According to r2SCAN on HSE06 geometries, Sr on Zr's site in monoclinic ZrO2 [P21/c] (charge -1, spin 1/2, about C1 symmetry) (remark: this charge is never the stable one) has a total oxygen spin population of 1.01 electrons, a total strontium spin population of 0.02 electrons and a total zirconium spin population of -0.03 electrons. At the DFT-HSE06 level, a lead dopant on a zinc site in wurtzite zinc oxide [P6_3mc] (charge +1, spin 1/2, about C3v symmetry) shows a total oxygen spin population of 0.76 electrons, a total lead spin population of 0.22 electrons and a total zinc spin population of 0.02 electrons. According to DD-PBE0 on HSE06 geometries, an yttrium dopant on a zirconium site in zircon (ZrSiO4) (charge +1, spin 1, about C1 symmetry) has a total oxygen spin population of 2.07 electrons, a total silicon spin population of -0.03 electrons, a total yttrium spin population of 0.00 electrons and a total zirconium spin population of -0.04 electrons. At the PBEsol on HSE06 geometries level, W on Ti's site in tetragonal SrTiO3 [I4/mcm] (charge +1, spin 1/2, about C1 symmetry) (remark: some of the distortion may be the host's own) shows a total oxygen spin population of 0.12 electrons, a total strontium spin population of 0.03 electrons, a total titanium spin population of 0.65 electrons and a total tungsten spin population of 0.20 electrons. According to DD-PBE0 on HSE06 geometries, S on O's site next to Zr on Si's site in alpha-quartz SiO2 [P3221] (charge +3, spin 1/2, about C1 symmetry) has a total oxygen spin population of 0.25 electrons, a total sulfur spin population of 0.75 electrons, a total silicon spin population of 0.00 electrons and a total zirconium spin population of 0.00 electrons.